Simulation summary

We ran r²SCAN on the (111) Ir5Y2B4 surface [Fmmm] (outermost layer a half-occupied layer of Ir, subsurface Y) and found that its surface energy is 2.25 J/m2.
When the (001) B19 PdTi surface (outermost layer Pd, subsurface Ti) is calculated with r²SCAN, the surface energy is 1.68 J/m2.